DFT results

formula; symmetry; system; method; remark; result; lab value
TiSn4S9Se; P1; neutral Sn-on-S antisite (site 9 of 9), 30-atom cell, from the pure elements; r²SCAN+D3(BJ); -; defect formation enthalpy ΔHf 2.26 eV; -
La2PdSi3; P6/mmm; As substituting for Si, 1 in 12; DFT (r2SCAN); -; "lattice parameter a 8.323 angstrom; lattice parameter c 4.419 angstrom; ⟨dNN⟩ (dopant site, 3-fold coordination) 2.474 angstrom; change in cell volume per atom 0.304 %"; -
NbHfN2 (110) surface; Pbcm; slab thickness = 8.0 Å; HISS+SOC; -; calculated bandgap energy 0.00 eV; -
FeSc2Mg (110) surface; P4/mmm; slab thickness = 8.8 Å; DFT (r2SCAN); -; workfunction 3.70 eV; -
MgLiCsS2 (100) surface; I-4m2; slab thickness = 6.2 Å; DFT (PBEsol); -; valence band maximum below the vacuum level 4.45 eV; -
BiZnCu (110) surface; F-43m; slab thickness = 6.6 Å; hybrid DFT (HSE06); -; electronic density of states near the Fermi level (within about 0.2 eV) 0.205 states/eV per atom; -
Mg2Cu3Ga; P63/mmc; -; TPSS; -; electronic density of states near the Fermi level (within about 0.4 eV) 0.276 states/eV per atom; -
Pb4MgS5; Immm; neutral point defect V(Pb) (site 2 of 2), vs. pure elements, 30 atoms/cell; SCAN; doubtful: it includes the strain energy of another functional's geometry; defect formation enthalpy ΔHf 2.14 eV; -
Sn3CdO4; P21/m; neutral point defect Cd(Sn) (site 2 of 3), vs. pure elements, 32 atoms/cell; DFT (r2SCAN); doubtful: it includes the strain energy of another functional's geometry; defect formation enthalpy ΔHf 1.58 eV; -
Ni4ZrSc2Si4; Immm; -; DFT (r2SCAN); -; enthalpy of formation -0.89 eV/atom; -
GaZnTiZr (100) surface; I-4m2; slab thickness = 6.2 Å; r²SCAN+D3(BJ)-ATM; -; workfunction 3.86 eV; -
GaZn3Sr4; Pmm2; neutral point defect Ga(i), vs. pure elements, 32 atoms/cell; hybrid DFT (HSE06); doubtful: it includes the strain energy of another functional's geometry; defect formation enthalpy ΔHf 0.27 eV; -
V6RhNi; Pm-3; -; PET-OMat-S (machine-learned potential); -; volume 13.2 Å³/atom; -
TaNbO5; C2; -; SCAN0; -; "calculated widest gap in the density of states around EF 5.321 eV; calculated HOMO-LUMO energy gap ΔEHL 5.321 eV"; -
Rh6In3B2Sn2; P-62m; neutral point defect In(Sn), vs. pure elements, 26 atoms/cell; DFT (PBEsol); -; defect formation enthalpy ΔHf 0.45 eV; -
CuS2; R-3m; neutral point defect Cu(S), simulation box of 24 atoms; DFT (r2SCAN); -; electronic density of states near the Fermi level (within about 0.4 eV) 0.392 states/eV per atom; -
Sr2Ni4SnSb3; P-4m2; neutral Ni vacancy (site 2 of 3), 30-atom cell, from the pure elements; DFT (PBEsol); -; defect formation enthalpy ΔHf 0.36 eV; -
Cd2Zn4Ba5; Amm2; -; DFT (PBEsol); -; "electronic density of states near the Fermi level (within about 0.4 eV) 0.846 states/eV per atom; alloy formation enthalpy from the P-6m2 parent compounds Ba5Zn6 and Ba5Cd6 -5.688 meV/atom"; -
PtCo4Ir3; P4mm; -; PBEsol+DMFT; -; "largest persistent d-electron local moment in the paramagnet 1.131 Bohr magnetons; max. instantaneous d moment 1.731 Bohr magnetons"; -
Zn5Mg2O7; Imm2; point defect Cu(Zn) (site 1 of 3), on 1 of 10 sublattice sites; PET-OMat-S (machine-learned potential); -; ΔE_sub 2.48 eV; -
wurtsalt ZrZnN2 (11-20) surface; -; slab thickness = 6.5 Å; DFT (LDA); doubtful: it includes the strain energy of another functional's geometry; surface formation energy 1.65 J/m^2; -
Fe3CoRh4As8; Cm; -; PET-OMat-S (machine-learned potential); -; compression modulus 147 GPa; -
SnZnPb2Se2Te2; P-1; -; hybrid DFT (HSE06); -; calculated bandgap energy 0.00 eV; -
WO3; P-421m; -; DFT (PBEsol); -; "calculated widest gap in the density of states around EF 1.081 eV; calculated HOMO-LUMO energy gap ΔEHL 1.081 eV"; WO3 (phase not stated): band gap 2.8 eV (orthorhombic)